DFT results

When the etch step (*O)2SiF2 + CH3F(g) → (*O)SiF3 + *OCH3 (CH3F breaking the Si-O back bond; once the site has reacted with 1 HF) on a-SiO$_2$ with a surface fluorine concentration of 4.1 at./nm² (attack on the 1.60 Å bond of the Si with pre-reaction bonds to F (1.56, 1.57 Å) and O (1.60, 1.60 Å), in a cell of 1.45 nm²) is calculated with r2SCAN+rVV10 (remark: one patch of a glass that a learned potential made; one site of one small amorphous model; the surface is metastable, as it has a lower form; charges from the smooth valence density), the net Bader charge on the atoms originating from the gas at the transition state is -0.10 e and the total Bader charge of the gas-derived atoms in the adsorbed product state is -0.22 e. When the etch step CF3I(g) → CF3 (on 1 O) + I (on 1 Ge) (CF3I breaking its C-I bond) on clean (110) face of GeO$_2$ in the tetragonal rutile structure (1.07 nm² slab model) is calculated with r2SCAN+rVV10 (remark: sensitive to the slab's thickness; charges from the smooth valence density), the net Bader charge on the atoms originating from the gas at the transition state is 0.22 e and the total Bader charge of the gas-derived atoms in the adsorbed product state is 0.27 e.